Computed values

We ran r2SCAN on ilmenite-type calcium metaplumbate in R-3 and found that its mass density is 6.78 g/cc, its formation energy ΔEcp relative to the most competing phases is -20 meV atom⁻¹ and its E_coh per atom is 4.65 eV atom⁻¹.
Experiment gives BeF2 (amorphous, glass) a density of 1.99 g/cm³. Experiment gives BeF2 (phase not stated) a cohesive energy of 1502 kJ/mol (atomization energy of the solid, per formula unit). When orthorhombic BeF2 (beryllium fluoride) in Immm is calculated with r2SCAN, the mass density is 1.33 g/cc, the formation energy ΔEcp relative to the most competing phases is 61 meV atom⁻¹ and the E_coh per atom is 5.29 eV atom⁻¹.
When In2ZrBr6 in P4/mnc is calculated with PBE, the mass density is 4.24 g/cc, the formation energy ΔEcp relative to the most competing phases is -19 meV atom⁻¹ and the E_coh per atom is 3.24 eV atom⁻¹.
When orthorhombic BeHF in Cmcm is calculated with r²SCAN+rVV10, the mass density is 1.55 g/cc, the formation energy ΔEcp relative to the most competing phases is 76 meV atom⁻¹ and the E_coh per atom is 4.09 eV atom⁻¹.
When triclinic BaGeB2O6 in P1 is calculated with r2SCAN, the mass density is 4.81 g/cc, the formation energy ΔEcp relative to the most competing phases is 51 meV atom⁻¹ and the E_coh per atom is 6.08 eV atom⁻¹.
We ran r2SCAN on triclinic Li3MgTaO5 in P-1 and found that its mass density is 5.50 g/cc and its E_coh per atom is 5.62 eV atom⁻¹.
When Mg(O2)2 in I4/mmm is calculated with r²SCAN+rVV10, the mass density is 2.95 g/cc, the formation energy ΔEcp relative to the most competing phases is 317 meV atom⁻¹, the E_coh per atom is 3.58 eV atom⁻¹ and the density of states at the Fermi level is 0.20 per eV per atom.
We ran r²SCAN+rVV10 on rhombohedral Sr2NI (strontium nitride iodide) in R-3m (no spin) and found that its mass density is 4.94 g/cc and its E_coh per atom is 3.88 eV atom⁻¹.
We ran r2SCAN on triclinic FeNi3Al2Si2 in P1 and found that its mass density is 6.23 g/cc, its formation energy ΔEcp relative to the most competing phases is 31 meV atom⁻¹, its E_coh per atom is 4.90 eV atom⁻¹ and its density of states at the Fermi level is 0.21 per eV per atom.
Measurements on Tl3AsS3 (R3m) find a density of 7.1 g/cm³ (ellisite, synthetic). When rhombohedral Tl3AsS3 in R3m is calculated with r²SCAN+rVV10, the mass density is 7.05 g/cc, the formation energy ΔEcp relative to the most competing phases is -26 meV atom⁻¹ and the E_coh per atom is 3.16 eV atom⁻¹.
When tetragonal NaWMoO6 in P4mm is calculated with r2SCAN, the mass density is 5.90 g/cc, the E_coh per atom is 5.77 eV atom⁻¹ and the density of states at the Fermi level is 0.168 per eV per atom.
We ran r2SCAN on monoclinic KPt(PO4)2 in C2/m and found that its mass density is 4.28 g/cc, its formation energy ΔEcp relative to the most competing phases is 46 meV atom⁻¹, its E_coh per atom is 4.79 eV atom⁻¹ and its density of states at the Fermi level is 0.23 per eV per atom.
When monoclinic Na2Mn5Cl12 in C2/m is calculated with r²SCAN+U+rVV10, the mass density is 2.69 g/cc.
Measurements on CsF (Fm-3m) find a density of 4.64 g/cm³ (single crystal) and a cohesive energy of 711 kJ/mol (heats of formation). When rock salt cesium fluoride is calculated with r2SCAN, the mass density is 4.64 g/cc and the E_coh per atom is 3.64 eV atom⁻¹.
We ran r2SCAN on Pb2BrClF2 in P4/nmm (no spin) and found that its mass density is 7.30 g/cc and its E_coh per atom is 3.62 eV atom⁻¹.
We ran r²SCAN+U+rVV10 on Cs7Fe2Cl11 in C2/m and found that its mass density is 3.83 g/cc and its formation energy ΔEcp relative to the most competing phases is 27 meV atom⁻¹.
We ran r²SCAN+U on tetragonal Rb2ScCrF6 in I4/mmm and found that its mass density is 3.71 g/cc.
We ran r2SCAN on trigonal NbMoBe4 in P-3m1 and found that its mass density is 5.68 g/cc, its formation energy ΔEcp relative to the most competing phases is 9 meV atom⁻¹, its E_coh per atom is 4.82 eV atom⁻¹ and its density of states at the Fermi level is 0.35 per eV per atom.
We ran r2SCAN on cubic Cu3NiS4 in P-43m (no spin) and found that its mass density is 4.21 g/cc, its E_coh per atom is 3.75 eV atom⁻¹ and its density of states at the Fermi level is 0.92 per eV per atom.
As measured, YbOBr (P4/nmm) has a density of 7.504 g/cm³. When YbOBr in Pmmn is calculated with r²SCAN+D4, the mass density is 6.49 g/cc.
We ran r2SCAN on LaFeRuSi2 in I-4m2 and found that its mass density is 6.74 g/cc, its E_coh per atom is 5.52 eV atom⁻¹ and its density of states at the Fermi level is 0.57 per eV per atom.
When tetragonal BaBi2O4 in I4/mmm is calculated with r²SCAN+rVV10, the mass density is 8.00 g/cc, the formation energy ΔEcp relative to the most competing phases is 129 meV atom⁻¹ and the E_coh per atom is 4.42 eV atom⁻¹.
When ThPt3B in P4mm is calculated with PBE, the mass density is 16.30 g/cc, the formation energy ΔEcp relative to the most competing phases is -41 meV atom⁻¹, the E_coh per atom is 6.76 eV atom⁻¹ and the density of states at the Fermi level is 0.55 per eV per atom.
When PbSnS2 (teallite, Pnma) is measured, the density is 6.36 g/cm³ (measured specific gravity). When orthorhombic PbSnS2 in Pmn21 is calculated with r²SCAN+rVV10, the mass density is 6.38 g/cc, the formation energy ΔEcp relative to the most competing phases is 13 meV atom⁻¹ and the E_coh per atom is 3.77 eV atom⁻¹.